DFT results

Crystal  Case  Method  ¹³C Fermi contact term a [MHz]  Anisotropic ¹³C HFC A_aniso (A∥ = A_iso + 2A_aniso) [MHz]  Local spin population from Voronoi analysis [electrons]
4H-carborundum  W at the Si position, 4H polytype, charge -1, spin 3/2, on the hexagonal site of Si, about C3v symmetry, nucleus: C with 4 Si at 1.88 to 1.90 Å, 3.6 Å from the atom with the most spin, mean of 3 alike  DD-PBE0 on HSE06 geometries  5.96  0.31  0.006